Formula, Space group, Case, Theory, Remark, Result
RuAl2, "Fddd, no. 70", "Mo substituting for Ru, 1 out of 8", PBEsol, doubtful, ΔE_sub 2.2 eV
Zr2CrTiMn2, "Cmcm, no. 63", -, HSE06, -, cell volume per atom 15 Å³ per atom